## 4H-SiC [P63mc], Mg on Si's site next to N on C's site, 4H polytype, charge +1, spin 1, on the hexagonal site of C and the quasi-cubic site of Si, about Cs symmetry
PBEsol on HSE06 geometries results
remark: such values missed their lab check; not corrected for spin contamination; values under 150 MHz may be the supercell's
electron spin dipole-dipole part of the fine-structure parameter D: 1066 MHz
magnitude of the spin-spin contribution to the fine-structure parameter E: 99 MHz

## BN [F-43m], Zn on B's site, charge +1, spin 1, about C3v symmetry
PBEsol on HSE06 geometries results
remark: such values missed their lab check; not corrected for spin contamination
electron spin dipole-dipole part of the fine-structure parameter D: 1658 MHz
magnitude of the spin-spin contribution to the fine-structure parameter E: 0.00 MHz

## diamond (carbon), O_C–Mg_C center, charge state +2, S = 1, approximately C_3v symmetry
r2SCAN on HSE06 geometries results
remark: such values missed their lab check; not corrected for spin contamination
electron spin dipole-dipole part of the fine-structure parameter D: 2128 MHz
magnitude of the spin-spin contribution to the fine-structure parameter E: 0.00 MHz

## alpha-quartz silica, O_i–Hf_Si center, Q = +2, S = 1, ~C1
HSE06 results
remark: such values missed their lab check; not corrected for spin contamination
electron spin dipole-dipole part of the fine-structure parameter D: 59481 MHz
magnitude of the spin-spin contribution to the fine-structure parameter E: 245 MHz